When Zr2Te3 (R-3) (+1% uniaxial strain along [0001]) is calculated with GGA-PBE, the electronic density of states near the Fermi level (within about 0.2 eV) is 0.472 states/eV per atom. When Zn2Sn2Se3Te3 (Cm) is calculated with PBE+D3(BJ) (remark: doubtful), the electronic density of states near the Fermi level (within about 0.2 eV) is 0.353 states/eV per atom.